First-principles data

Formula; System; Theory; Remark; Result
theta-Al₂O₃; Ga on the Al site complexed with a missing O atom, charge -1, spin 1/2, on the Al site with 4 O at a mean 1.77 Å and the O site with 3 Al at a mean 1.79 Å, about C1 symmetry, nucleus: Al with 3 O at 1.81 to 1.88 Å and 1 Ga at 2.42 Å, 2.99 Å from the atom with the most spin; DD-PBE0 on HSE06 geometries; -; "e²qQ/h of ²⁷Al -8.57 MHz; atomic spin population (Voronoi partitioning) 0.203 electrons"
2H-AlN; Hf on the Al site complexed with Zr on the Al site, charge 0, spin 1, about Cs symmetry, nucleus: Al with 4 N at 1.87 to 1.92 Å, 4.67 Å from the atom with the most spin; hybrid DFT (HSE06); the ground state is unsure; "e²qQ/h of ²⁷Al -4.43 MHz; nuclear quadrupole coupling asymmetry η 0.80; atomic spin population (Voronoi partitioning) 0.010 electrons; local s-channel spin population (PAW-sphere projection) 0.002 electrons; spin-up minus spin-down p occupation in the atom's PAW sphere 0.001 electrons; d contribution to the site's PAW-sphere spin magnetisation 0.002 electrons"